| Formula | Case | Method | Remark | Result |
|---|---|---|---|---|
| gas-phase ligand exchange Ir(EtCp)(chd) + AlCl3 → Ir(chd)Cl + Al(EtCp)Cl2 | chd: 1,3-cyclohexadiene | transition-state theory with Eckart tunneling on PBE0-D3(BJ)//ωB97X-D3(BJ) | not checked against measurements; in ωB97M-V at 300 °C it's limited by the products' separation, so only an upper bound | log10 of the bimolecular rate constant in cm³/(molecule·s) at 100 °C (high-pressure limit) -28.4; log10 of the bimolecular rate constant in cm³/(molecule·s) at 200 °C (high-pressure limit) -24.1; log10 of the bimolecular rate constant in cm³/(molecule·s) at 300 °C (high-pressure limit) -21.3; log10 of the bimolecular rate constant in cm³/(molecule·s) at 400 °C (high-pressure limit) -19.4 |
| the gas-phase ion-pair formation e⁻ + Ni(CO)3(thf) → Ni(CO)3⁻ + THF⁺ + e⁻ | thf: tetrahydrofuran | ωB97M-V//ωB97X-D3(BJ) | not checked against measurements | thermodynamic threshold energy at 0 K 8.70 eV |
| amorphous oxide of Ga and Zn in the atomic ratio 1:1 | Zn atom (bonded to 4 O; 3.75 Å from the defect) at an O vacancy holding one H (charge +1; as H on metal; the missing O was bonded to 2 Ga and 2 Zn; nearest metals Ga at 1.8 Å, Zn at 2.0 Å, Ga at 2.5 Å, Zn at 2.7 Å and Zn at 2.9 Å) | HSE06 on r²SCAN geometries | such values missed their lab check; a learned potential made the glass | C_Q(⁶⁷Zn) -21.9 MHz |
| Pmmn Cu3Al(100) with 7.6 O atoms per nm², deposited at random and annealed | mean of 2 samples, 92 Å² surface cell, with the a axis shorter than b | DFT (r2SCAN) | - | mean Al–O bond distance across the interface between added atoms and substrate 1.73 Å; mean Cu–O bond distance across the interface between added atoms and substrate 1.94 Å |
| fluorine-on-oxygen substitutional defect in amorphous indium-gallium-zinc oxide (In:Ga:Zn molar ratio of 4:2:3) | - | HISS | a learned potential made the glass; not checked against measurements; some of its traps are shallow in r2SCAN, and may ionise in a larger cell | site-to-site standard deviation of the +1/-1 thermodynamic transition level 0.24 eV |
| o-SiP | - | optB88-vdW//rev-vdW-DF2 | not checked against measurements | formation enthalpy at 298 K including harmonic vibrational contributions, with solid Si and black phosphorus as reference states -0.152 eV/atom |
| stepped Si(001)-(2×1) with rebonded SB steps, H-terminated except at the reaction site | reaction Si2Cl6(g) → Si2Cl5* + Cl* (dissociative adsorption) at two neighbouring rebonded atoms at a step's foot (bare Si and bare Si), 4.73 nm² surface cell | HSE06-D3(BJ)//r²SCAN+rVV10 | r2SCAN+rVV10 missed its lab check on barriers; a higher saddle may lie on the way; the saddle covers only part of the step | activation barrier relative to the adsorbed state 0.77 eV; TS energy vs. separated reactants -0.89 eV; barrier for the reverse reaction 2.32 eV; overall energy barrier (largest rise from any state to a later one) 0.77 eV |
| ferroelectric orthorhombic (Pca2_1) Hf0.5Zr0.5O2(111) sandwiched between short-circuited Rh(111) electrodes | 4 cation planes thick, ordered alloy, fcc Rh strained to fit the film, abrupt single-domain model, polarization counted from cubic fluorite, at the interface that the polarization points toward | r²SCAN+rVV10 | not checked against measurements | interfacial Hf–Rh contact density (Hf in the film, Rh in the electrode) 13.3 per nm²; closest Hf(film)···Rh(electrode) contact 2.91 Å; interatomic distance averaged over Hf(film)···Rh(electrode) contacts 3.24 Å |
| HfO2(001) (monoclinic, fluorinated, bridging F: 7.6 nm⁻²) | Mo atom (bonded to 2 O and 2 Cl, and to O of the surface) of intact adsorbed MoO2Cl2, surface coverage 0.95 nm⁻² | HSE06 ΔSCF on r²SCAN+rVV10 geometries | its lab check passed, but had no case like this; one of several forms of this termination; the surface is metastable, as it has a lower form; partly dissociated, with a bond stretched by over 18%; its calibration, in a metal, may not carry over; less sure, as electrons probably drifted into a level that the hole pulls down; functionals disagree widely; less sure for a transition metal in a compound | Mo 3d5/2 binding energy (referenced to the vacuum level of the adsorbate-free surface, calibrated to one measured line) 239.49 eV |
| Ir(111), with a quarter layer of O in fcc hollows (2×2) | C atom (in CHO; bonded to H and O, and to O of the surface) of reacted HCHO (split into CHO (on Ir and O) and H (on Ir)), coverage 0.98 per nm² | r²SCAN ΔSCF on r²SCAN+rVV10 geometries | not checked against measurements; other products may be lower | C 1s binding energy shift relative to C bonded to 2 H and O in gas-phase HCHO, with the work function of the adsorbate-free surface added -1.94 eV; initial-state part of the C 1s shift (relative to C bonded to 2 H and O in gaseous HCHO, after adding the adsorbate-free surface's work function) 2.02 eV; final-state (screening) part of the C 1s shift (relative to C bonded to 2 H and O in gaseous HCHO, after adding the adsorbate-free surface's work function) -3.96 eV |
| monoclinic (P21/c) Hf0.5Zr0.5O2 with Al on 6.25% of the cation sites and compensating vacancies on 1.56% of the O sites | stress-free, one quasi-random Hf15Zr15Al2O63 cell | r²SCAN+rVV10 | - | average Bader charge of Al 2.59 e; average Bader charge of Hf 2.72 e; average Bader charge of Zr 2.68 e; average Bader charge of O -1.37 e |
| amorphous In-Ga-Zn oxide (In:Ga:Zn = 3:1:2) | Ga atom (bonded to 4 O at 1.84 to 1.89 Å), defect-free, quenched sample 2 | LAK on r²SCAN geometries | such values missed their lab check; a learned potential made the glass | C_Q (e²qQ/h) of ⁷¹Ga 27.5 MHz |
| hexagonal GaN (layered, basal planes fixed flat) with site occupancies of 4.17% Be (cation) and 4.17% O (anion) | unstressed, disorder represented by a single Ga46Be2N46O2 quasirandom cell | DFT (PBEsol) | not checked against measurements | relative energy (wurtzite phase = 0) 443.5 meV per formula unit |
| unimolecular decomposition SO2F⁻ → F + SO2⁻ in vacuum | - | ωB97M-V//ωB97X-D3(BJ) | not checked against measurements | D(0 K) 4.51 eV |
| β-Si3N4(0001) with 6.0 NH2 and 6.0 NH per nm² | gain peak (mostly the bend of NH bonded to two Si) in the infrared difference spectrum (after less before, reacting groups only, field normal to the surface, 20 cm-1 line width) of the step N-H* + MoF6 → N-MoF5* + HF, 1.5 nm² cell | r²SCAN+rVV10 | not checked against measurements; the product may have lower forms | increase in IIR per cell, reported as one line of the same peak amplitude 16 km/mol |
| two-atom system of uncharged P and Fe in free space | lowest state found, E(AB) − E(A) − E(B) | scalar-relativistic MP2 | not checked against measurements; far from CCSD(T), as second order isn't enough | interaction energy at a separation of 1.1 Å 31.39 eV; interaction energy at a separation of 1.2 Å 18.98 eV; interaction energy at a separation of 1.4 Å 5.440 eV |